Formula, Symmetry, Case, Functional, Remark, Substitution energy [eV]
Ba3ZrTa2O9, P4/mmm, "S substituting for O (site 2 of 4), 1 in 18", DFT (PBEsol), -, 3.73
Ga2Al2P3Sb, #6, "substitutional Zn on the Ga site (next to 3 P and 1 Sb), 1 in every 8 substituted", PBEsol+D3(BJ), doubtful: it includes the strain energy of another functional's geometry, 0.89
Pt5Cu4, #1, "substitutional Au on the Cu site (site 1 of 4), 1 in every 16 substituted", BEEF-vdW, doubtful: it includes the strain energy of another functional's geometry, 0.38
Ru3PtGa4, #166, "substitutional Ge on the Ga site (14-fold site), 1 in every 16 substituted", HSE06 hybrid DFT, -, 0.16